First-principles data

## SrZr₂VN₅ in Pnma, orthorhombic
r2SCAN+rVV10 results
volume per atom: 12.2 Å3/atom

## PtInSi₂ in P2₁/m, monoclinic
r2SCAN meta-GGA results
D_calc: 8.00 g/cm³
energy relative to competing phases: 34 meV atom⁻¹
atomization energy per atom: 4.72 eV/atom

## wurtzite mercury(II) selenide
r2SCAN+rVV10 results
magnetization M: 0.00 μB/atom

## Sc₂CrMoN₅ in P1̄, triclinic
r2SCAN meta-GGA results
E_f: -1.17 eV/atom